Calculated properties

We ran RPBE + transition-state theory with r2SCAN vibrations on OsSi (Pm3̄m) (0.2 at.% excess Si) (remark: the same calculation in r2SCAN missed its lab check on diffusion in compounds; a lower path may exist) and found that its diffusion activation energy Q of Os for net transport, not tracer diffusion, at 300 °C is 3.19 eV, its base-10 logarithm of the net-transport diffusion coefficient of osmium, as distinct from its tracer value, in cm²/s at 100 °C is -51.2, its base-10 logarithm of the net-transport diffusion coefficient of osmium, as distinct from its tracer value, in cm²/s at 300 °C is -36.1 and its base-10 logarithm of the net-transport diffusion coefficient of osmium, as distinct from its tracer value, in cm²/s at 400 °C is -31.9. We ran PBEsol + transition-state theory with r2SCAN vibrations on OsAl (Pm3̄m) (0.2 at.% excess Os) (remark: the same calculation in r2SCAN missed its lab check on diffusion in compounds; a lower path may exist) and found that its diffusion activation energy Q of Os for net transport, not tracer diffusion, at 300 °C is 3.76 eV, its base-10 logarithm of the net-transport diffusion coefficient of osmium, as distinct from its tracer value, in cm²/s at 100 °C is -57.8, its base-10 logarithm of the net-transport diffusion coefficient of osmium, as distinct from its tracer value, in cm²/s at 300 °C is -40.1 and its base-10 logarithm of the net-transport diffusion coefficient of osmium, as distinct from its tracer value, in cm²/s at 400 °C is -35.2.